First-principles data

According to SevenNet-l3i5 (machine-learned potential), PbZnO₃ (R32, #155) has an elastic stiffness c44 of 36.63 GPa, a Hill-averaged Poisson ratio of 0.350, a longitudinal sound velocity vl (polycrystalline) of 4.709 km s⁻¹, a transverse sound velocity vt of the polycrystalline aggregate of 2.260 km s⁻¹ and a Debye temperature from elastic constants of 322.0 K.
At the HISS level, SrTiH4 (R-3m) shows a bulk modulus of 76 GPa.